First-principles data

Within DFT-PBEsol, Sc₂Hf₂O₅Se₂ (I4/mmm, no. 139) is found to have a formation energy of -2.90 eV per atom.
Ga₆P₂AsSb₃ (P3m1, no. 156) (under uniaxial strain of +2.4% in the [0001] direction) was studied in LC-ωPBE, where its calculated band gap equals 4.37 eV.